Simulation summary

scalar-relativistic CCSD(T) predicts that the Sn–Bi pair (neutral atoms, isolated) (collision treated classically, repulsive wall only, lowest state found, as a function of relative translational energy) (remark: not checked against measurements) has a cross section for momentum transfer at an energy of 100 eV of 5.99 Å² and a cross section for momentum transfer at an energy of 300 eV of 3.98 Å².

B3LYP-D4/C-PCM with no outer waters predicts that [Al(C$_5$HF$_6$O$_2$)(H$_2$O)$_4$]²⁺(aq) (octahedral, singlet, ligand bound by 2 carbonyl O; ligand, in any protonation state: hexafluoroacetylacetonate) has a shortest bond length from Al to the ligand's carbonyl O of 1.873 Å, a longest bond length from Al to the ligand's carbonyl O of 1.886 Å, a r$_{min}$(Al–O$_{water}$) of 1.895 angstrom and a maximum Al–O distance to coordinated water of 1.917 angstrom.

HSE06-D3(BJ)//r²SCAN+rVV10 predicts that the reaction Y* + 3 F* + 3 Hacac(g) → Y vacancy + Y(acac)3(g) + 3 HF(g) at a top Y atom (originally bonded to 3 O and 3 F) on F-terminated bixbyite Y$_2$O$_3$(111) (3.1 F nm⁻²) (periodic surface cell, 1.94 nm² in area) (remark: r2SCAN+rVV10 missed its lab check on which materials etch) has an overall reaction energy per removed atom of 7.09 eV.

r²SCAN-D4//ωB97X-D3(BJ) gives the gas-phase PtF$_6$···AlH(CH$_3$)$_2$ adduct formed prior to ligand exchange to PtHF$_5$ and Al(CH$_3$)$_2$F (spin triplet) (remark: not checked against measurements; strong spin-orbit coupling is left out) a relative enthalpy at 298 K (vs. separated reactants) of -413.1 kJ/mol.

HSE06-D3(BJ)//r²SCAN+rVV10 gives the reaction Mo(C6H6)2 → C12H11Mo* + H* (by C-H scission) on amorphous WO$_3$ with 4.1 OH/nm² (model of the native oxide on W) (1.46 nm² of surface per supercell) (remark: r2SCAN+rVV10 missed its lab check on barriers; a higher saddle may lie on the way; a lower path may exist; a structure isn't fully relaxed; its electronic state is in doubt; one patch of a glass that a learned potential made; the path was followed in a higher electronic state) a ΔE‡ relative to the separated reactants of 0.33 eV.

r²SCAN+rVV10 gives a freestanding HfO$_2$ membrane with (101) faces and 3 cation layers, derived from the tetragonal P42/nmc polymorph (H$_2$O adsorbed on both surfaces at 4 per 45 Å² each, indexed to lattice parameters 3.6, 3.6 and 5.2 Å) (remark: not checked against measurements; it may have no barrier to the lower form; sensitive to the arrangement of H; only metastable) an absolute value of the vacuum-level discontinuity across the film of 0.00 eV and a change in ionization potential relative to the bare film (from the bulk VBM, averaged over both surfaces) of -1.96 eV.

r²SCAN predicts that the Co atom at the [1$\bar{1}$00]-axis symmetric tilt grain boundary on the (11$\bar{2}$2) plane of hcp Ru (solute concentration at the boundary of 1 atom/0.95 nm²) (remark: this method missed its lab check) has a ΔE$_{seg}$ for the most stable segregation site, bulk Ru substitutional reference (negative = attractive) of -0.16 eV.

transition-state theory on rev-vdW-DF2//r²SCAN+rVV10 predicts that the reaction Ru(EtCp)2 → Ru(EtCp)* + EtCp* (Ru(EtCp)2 = bis(ethylcyclopentadienyl)ruthenium) at a full inhibitor layer of 3-hexyne (bound by hexyne → C6H9* + ½ H2; 2.7 per nm²) on clean (111) surface of copper (in-plane cell area 1.48 nm², pressure of the gas 10 Pa) (remark: not checked against measurements; a surface atom is drawn up, over an unknown barrier; from a constrained structure, not a true saddle; with estimated vibrations) has a log10 k$_{fwd}$ (k$_{fwd}$ in s⁻¹, adsorbed reactant) at 250 °C of -20.4.